First-principles data

low-cristobalite SiO2(101) (single-silanol coverage: 4.9 nm⁻²), band of the Si-O stretch of OH bonded to Si (mixed with the motion of the slab's own bonds; bend of OH bonded to Si; the higher in wavenumber of 2 such; 2 modes per cell) at the reacting site before the step O-MoCl4* + N2H4 → O-MoCl3(NHNH2)* + HCl (earlier: MoCl5 binds at O-H and loses Cl as HCl), 1.6 nm² surface cell by rev-vdW-DF2 -> average bond length for the stretching mode 1.637 Å
clean (111) surface of iridium, band of the symmetric Ir-N stretch of NH2 bonded to two Ir (2 modes per cell) at the reacting site after the step N2H4 → NH2* + NH2* (N2H4 dissociates at its N-N bond), 1.0 nm² surface cell by rev-vdW-DF2 (remark: the product may have lower forms) -> average bond length for the stretching mode 2.086 Å
H/Si(001)-(2×1) (fully covered apart from the reacting sites), band of the Ge-H stretch of GeH bonded to Ge and two Si (one mode per cell) at the reacting site after the step Ge2H6(g) → Ge2H5* + H* (at the two atoms of one dimer (bare Ge and bare Ge)), 2.4 nm² surface cell by rev-vdW-DF2 (remark: the product may have lower forms) -> average bond length for the stretching mode 1.554 Å
Ru(0001) surface with a (2×2) overlayer of O in hcp hollows at 0.25 ML coverage, band of the Hf-O stretch of O bonded to Hf and two Ru (one mode per cell) at the reacting site after the step HfCl4 → HfCl3* + Cl*, 1.0 nm² surface cell by DFT-PBEsol (remark: the product may have lower forms) -> average bond length for the stretching mode 1.957 Å